formula & case & functional & remark & elastic constant C$_{44}$ [GPa] & elastic constant C$_{55}$ [GPa] & elastic constant C$_{66}$ [GPa] \\
\hline
polar orthorhombic (Pca21) HfO2 with Sc on 6.25% of the cation sites and compensating vacancies on 1.56% of the O sites & (111) film at -1% biaxial strain, one quasi-random Hf30Sc2O63 cell, single domain, axis 1 the long one and 3 along the polarization as counted from fluorite & r2SCAN+rVV10 & not checked against measurements & 94 & 97 & 135 \\
polar Pca2₁ Hf$_{0.5}$Zr$_{0.5}$O$_2$ containing Mg on 6.25% of cation sites together with compensating O-site vacancies on 3.12% of O sites & (111) thin film under 0% epitaxial strain, equal biaxial, one Hf$_{15}$Zr$_{15}$Mg$_2$O$_{62}$ SQS supercell, single-domain, Cartesian 1 along the longest lattice vector of the polar cell, 3 along +P with fluorite as the zero of polarization & r2SCAN meta-GGA & not checked against measurements & 76 & 74 & 100 \\
polar Pca2₁ Hf$_{0.5}$Zr$_{0.5}$O$_2$ containing Be on 3.12% of cation sites together with compensating O-site vacancies on 1.56% of O sites & (001) thin film under +2% epitaxial strain, equal biaxial, one Zr$_{16}$Hf$_{15}$BeO$_{63}$ SQS supercell, single-domain, Cartesian 1 along the longest lattice vector of the polar cell, 3 along +P with fluorite as the zero of polarization & r2SCAN meta-GGA & not checked against measurements & 79 & 54 & 89 \\
Pca2₁ ZrO$_2$ with an uncompensated oxygen-vacancy concentration of 3.12% of the O sublattice & single-domain (111)-oriented film, +2% biaxial strain, Zr$_{32}$O$_{62}$ supercell, axis 1 along the long axis, axis 3 along the polarization referenced to fluorite & DFT-LDA & not checked against measurements & 80 & 78 & 115 \\